Within r2SCAN, interstitial H in amorphous In2O3 (in cells of 150 atoms) (150-atom sample no. 4) (remark: a learned potential made the glass; not checked against measurements; the RPA puts such levels lower in energy; the trap may ionise in a larger cell) is found to have a transition level below conduction band (+1/-1, between each charge's most stable site) of -1.17 eV.

the polar Pca2₁ phase of HfO2 with 12.5 cat.% Ce ((111) film at +2% biaxial strain, one quasi-random Hf28Ce4O64 cell, uniform polarization reversal with the polar and spacer layers swapping roles) was studied in r2SCAN+rVV10 (remark: not checked against measurements; another path to the same state is lower), where its switching barrier equals 56.2 meV per formula unit.

Within r2SCAN+rVV10, Be-doped polar orthorhombic ZrO2 (Pca2₁) with Be on 3.12% of cation sites and charge-compensating vacancies on 1.56% of O sites (clamped to the polar phase's (001) plane at -2% biaxial strain, in its own lowest orientation, one quasi-random Zr31BeO63 cell) is found to have a volume per cation site of 33.82 Å³ and a mean in-plane stress (positive if tensile) of -0.3 GPa.

Within PBEsol, a Hf interstitial (Hf_i) in tetragonal rutile SnO2 (in the lowest form on its migration path) (remark: not checked against measurements) is found to have a lowest principal value of the elastic dipole (positive if it expands the crystal) (charge +4, Fermi level at the valence band top) of 13.2 eV, a middle principal value of the elastic dipole (positive if it expands the crystal) (charge +4, Fermi level at the valence band top) of 16.7 eV and a highest principal value of the elastic dipole (positive if it expands the crystal) (charge +4, Fermi level at the valence band top) of 26.2 eV.

Within RPBE//r2SCAN+rVV10, the reaction BH2* + H* → BH* + H2(g) (elimination from an adsorbed fragment; the group's H leaves with the other site's H) at neighbouring atoms of two dimers in one row (Si-BH2 and Si-H) on otherwise H-covered Si(001)-2×1 (2.36 nm² cell) (remark: not checked against measurements) is found to have a reaction energy (to the separated products) of 0.80 eV.

The Be-Te pair (Be_Al–Te_As) in cubic AlAs (charge 0, atom: Te with 1 Be at 2.54 Å and 3 Al at 2.67 Å, part of the defect) was studied in PBEsol ΔSCF on r2SCAN geometries (remark: such values missed their lab check, which had only other elements; one k-point can split like atoms by about 0.3 eV), where its core-level Te 3d binding-energy shift (relative to Te on As's site at charge +1) equals -0.45 eV.

Within r2SCAN+rVV10, Me3SiNMe2/Ag(111) (clean surface) (coverage 0.87 per nm², intact) (remark: this method missed its lab check) is found to have an adsorption energy (negative if bound) of -0.87 eV.

The recoil ejection of HfF from the surface of HF-dosed clean amorphous HfO2, 0.8 HF/nm² (kick along the outward normal to the group HfF as a whole, which has 5 Hf-O bonds to the surface and whose Hf lies 2.00 Å below the highest atom, 1.19 nm² cell at 0 K, one trajectory after a recoil of 27.29 eV) was studied in r2SCAN molecular dynamics (remark: a learned potential made the glass), where its gain in potential energy (at 91.3 fs) equals 12.43 eV, its gain in potential energy (at 110.8 fs) equals 13.41 eV, its gain in potential energy (at 128.8 fs) equals 14.55 eV, its gain in potential energy (at 149.8 fs) equals 15.30 eV, its gain in potential energy (at 170.8 fs) equals 16.13 eV and its gain in potential energy (at 194.8 fs) equals 16.35 eV.

Within PBEsol on r2SCAN+rVV10 geometries, a freestanding (112)-oriented tetragonal ZrO2 (P42/nmc) thin film with a thickness of 8 cation layers (indexed on a 3.6 × 3.6 × 5.2 Å cell, with 1 HCl taken up on each face per 37 Å² cell) (remark: not checked against measurements; the bare film is only metastable; it may have no barrier to the lower form; only metastable) is found to have an energy change from the bare film (per HCl taken up, negative if favorable) of -2.338 eV.

Within HSE06 ΔSCF on r2SCAN+rVV10 geometries, a surface F atom (bonded to Si of the adsorbate; accepting an H bond from N; 0.9 Å above the adsorbate-free surface's top heavy atom) beside reacted SiH2Cl2 (split into ClFH2Si (with F from the slab, with no bond to the surface) and Cl (on Al)) on AlN(10-10), with one F on each top Al and one H on each top N (coverage 1.08 per nm²) (remark: its lab check passed, but had no case like this; other products may be lower) is found to have a core-level F 1s binding energy (from the vacuum level of the adsorbate-free surface, calibrated to one measured line) of 692.87 eV.

Within ωB97X-D3(BJ), the gas-phase reaction of Ru(PF3)4 with HCl giving the oxidative-addition product RuHCl(PF3)4 is found to have a reaction entropy at 298 K and 1 bar of -154.7 J/(mol K) and a zero-point contribution to the reaction enthalpy of 9.4 kJ/mol.

substitutionally Hf-doped MgZnO2 (Pmc21), Hf_Mg on 3.12% of the Mg sites, 6.6×10²⁰ cm⁻³ (ordered alloy, periodic array of neutral dopants, at the undoped r2SCAN lattice, no spin-orbit coupling) was studied in TASK on r2SCAN geometries (remark: not checked against measurements), where its number of free electrons per dopant equals 2.

NO on Rh(111) with 9.9 preadsorbed O atoms per nm² (1.01 nm² cell) was studied in optB88-vdW//rev-vdW-DF2 (remark: the same calculation in rev-vdW-DF2 missed its lab check on clean surfaces; the layer rearranges into a higher form than its reference, and a lower one may exist; the search may have missed a lower arrangement of the layer), where its adsorption energy (negative if bound) equals -1.64 eV and its change in adsorption energy from the clean surface (positive if weaker) equals 0.96 eV.

Within RPBE//r2SCAN+rVV10, the etch step (*O)3SiF + HF(g) + HF(g) → (*O)2SiF2 + *OH + HF(g) (HF breaking the Si-O back bond, with a second HF as the proton's relay; once the site has reacted with 1 HF) on bare α-quartz SiO2(0001), closed by siloxane bridges (1.44 nm² cell) (remark: r2SCAN+rVV10 missed its lab check on barriers; a better way to the gas may need less) is found to have an overall barrier (largest rise from any state to a later one, desorption included) of 0.96 eV.

An O atom (bonded to 2 In and 1 Ga; 2.74 Å from the defect) at an O vacancy (charge +2; the missing O was bonded to 2 In and 2 Ga; nearest metals Ga at 2.2 Å, In at 2.4 Å, In at 2.5 Å, Ga at 3.0 Å and Ga at 3.3 Å) in amorphous 2:3:1 indium-gallium-zinc oxide was studied in HSE06 on r2SCAN geometries (remark: such values missed their lab check; a learned potential made the glass), where its quadrupole coupling C_Q of ¹⁷O equals 5.05 MHz.

a (Ga2Al)≡N• dangling bond near the Si3N4/polar Al0.25Ga0.75N interfaces (0.8 Å into the Al0.25Ga0.75N from interface 2, the N face, (000-1), of Al0.25Ga0.75N against Si3N4, total charge 0, reaction: N-H → bare N + H on a nearby anion) was studied in RPBE (remark: one path at one site in one model; not checked against measurements), where its forward barrier equals 1.43 eV, its reverse barrier equals 0.50 eV and its reaction energy (final less initial state) equals 0.93 eV.